First-principles data

a-InGaZnO4 at a low density of 4.75 g/cm³, Zn atom (bonded to 4 O; to 3 O without the defect; 3.18 Å from the defect) at an O vacancy holding one H (charge +1; as H on metal; the missing O was bonded to 1 In and 2 Ga; nearest metals In at 2.0 Å, Ga at 2.7 Å, Ga at 2.9 Å, Zn at 3.2 Å and Zn at 3.3 Å) by DFT (r2SCAN) (remark: not checked against measurements; a learned potential made the glass; includes a lasting rearrangement of the glass; without the cell's charged background, about 0.2 eV higher per unit of positive charge; with the core hole its sign may differ) → initial-state Zn 1s binding-energy shift (relative to its element's mean in the defect-free film) 0.14 eV, initial-state Zn 1s binding-energy shift (relative to the same atom without the defect) -0.61 eV
amorphous SiO2 surface with an OH density of 4.1 nm⁻², reaction O-H* + MoCl5 → O-MoCl4* + HCl at a full inhibitor layer of (3-aminopropyl)triethoxysilane (bound by APTES + H* → SiC7H18NO2* + C2H6O; 1.4 per nm²), less one molecule per cell,, 1.45 nm² of surface per supercell by HSE06-D3(BJ)//r2SCAN+rVV10 (remark: not checked against measurements; one patch of a glass that a learned potential made; the slab has a lower form) → reaction energy (from the separated reactants to the adsorbed products) -0.86 eV
Si in place of one Ti atom 3.8 Å below the Si/Ti-terminated Ti5Si3(0001) surface by BEEF-vdW on rescaled rev-vdW-DF2 geometries (remark: the same calculation in rev-vdW-DF2 missed its lab check on pure metals) → substitution energy (Si taken from solid Si, Ti returned to solid Ti) 1.61 eV
substrate-free HfO2 film with a thickness of 6 cation layers, cut parallel to the (001) plane of the polar Pca21 crystal, c as the polar axis, unpassivated, surface polarity assigned as cleaved by HSE06 on r2SCAN+rVV10 geometries (remark: not checked against measurements) → energy of the crystal that it was cut from relative to the bulk monoclinic (P21/c) phase 72.4 meV per cation